According to r2SCAN+SOC, Mo5 Nb4 W1 (P4/mmm) has a DOS within ~0.4 eV of EF of 0.578 states/eV per atom. According to DFT (r2SCAN), Sn substituting for Si in La2Fe2GeSi (P4mm) (1 in 4) has a DOS within ~0.4 eV of EF of 0.832 states/eV per atom. According to DFT (PBEsol), Co4 Rh1 Ti5 (P4/mmm) has a Debye temperature ΘD from the average sound velocity of 381.8 K. According to hybrid DFT (HSE06), Ta4Co7RuAl4 (P-43m) (remark: doubtful: it includes the strain energy of another functional's geometry) has a TaCo2Al–TaRu2Al mixing energy (Fm-3m endmembers as reference) of 25.52 meV atom⁻¹. According to AM05, the neutral point defect Vac_Hf in As1 Hf1 Os1 (P31m) (supercell of 27 atoms) has a DOS within ~0.4 eV of EF of 0.382 states/eV per atom. According to AM05, Ni1 Ru1 Y2 (P4/mmm) has a DOS within ~0.4 eV of EF of 0.495 states/eV per atom. At the PET-OMAD-S (machine-learned potential) level, the neutral point defect Cu_Ru in Cu3 Ru1 S4 (I-42m) (32-atom simulation cell, with respect to the elemental phases) shows a ΔEf of 0.06 eV. At the hybrid DFT (HSE06) level, the (311) face of Mo1 V1 (Fd-3m) (11.0 Å slab) (remark: doubtful: it includes the strain energy of another functional's geometry) shows a surface energy γ of 3.35 J/m2. According to DFT (PBEsol), the (100) face of Ge2 Pd1 Zr2 (P4/mbm) (6.6 Å slab) has a surface energy γ of 1.95 J/m2. According to r2SCAN+D4, CaMgP (I4/mmm) has a cell volume per atom of 21.0 Å3/atom. At the DFT (PBEsol) level, the point defect O_N in La1 N1 Ni1 Si1 (P4/nmm) (substituted fraction x = 1/8) shows a substitutional energy of -2.58 eV. At the HISS level, the (100) face of N4 Sc4 Zr1 (I4/m) (10.7 Å slab) shows a DOS within ~0.2 eV of EF of 0.292 states/eV per atom. According to DFT (PBEsol), the point defect La_Ca in Ca1 Co5 (P6/mmm) (substituted fraction x = 1/6) has a DOS within ~0.4 eV of EF of 1.374 states/eV per atom, a spin polarisation of the electronic states near the Fermi level of -72.89 % and a maximum local spin moment of 1.677 μ_B. At the DFT (r2SCAN) level, a neutral N vacancy in ZrNb5N6 (R32) (48-atom cell) shows a mean radial displacement of the defect's first coordination shell (positive outward) of 0.009 Å and a maximum atomic displacement in the host lattice of 0.049 Å. At the DFT (PBEsol) level, the point defect P_Sb (8-fold site) in Ca1 Sb2 Zn2 (Amm2) (substituted fraction x = 1/12) shows a substitutional energy of -0.25 eV. According to PET-OMat-S (machine-learned potential), CaMgSb (I4/mmm) has a lowest optical phonon frequency at Γ (imaginary shown as negative) of 73.88 1/cm. At the HSEsol level, Mg1 Pb6 S6 Se2 Zn1 (Imm2) (remark: doubtful: it includes the strain energy of another functional's geometry) shows a MgPb3S3Se–ZnPb3S3Se mixing energy (Amm2 endmembers as reference) of 0.406 meV atom⁻¹. At the DFT (r2SCAN) level, the (100) face of Ge2 Ir1 Pd1 (Pmn2_1) (3.6 Å slab) shows a DOS within ~0.2 eV of EF of 0.589 states/eV per atom. According to DFT (PBEsol), Cd1 Mg3 O8 Sn2 (Pm) has a bulk modulus B0 of 124 GPa. According to evGW@r2SCAN, Cl substituting for Se (site 1 of 3) in SeS (P1) (1 in 12) (remark: doubtful) has a computed width of the largest electronic gap close to EF of 1.516 eV. At the MACE-MPA-0 (machine-learned potential) level, the (001) surface of HfCrAl4 (Pmma) (13.1 Å film) shows a surface energy γ of 1.22 J/m2. At the OFR2 level, the point defect Ge_In (site 1 of 2) in In1 Na3 P2 (P2_1/c) (substituted fraction x = 1/8) (remark: doubtful: it includes the strain energy of another functional's geometry) shows a substitutional energy of 1.03 eV. At the DFT-LDA level, the point defect Au_Co in Co1 La1 (R-3m) (substituted fraction x = 1/14) shows a DOS within ~0.4 eV of EF of 1.503 states/eV per atom. According to DFT (PBEsol), the point defect Cd_Tl (site 1 of 2) in Fr1 I4 Tl3 (Cmmm) (substituted fraction x = 1/12) has a computed width of the largest electronic gap close to EF of 1.663 eV and a computed occupied-unoccupied gap of 0.110 eV.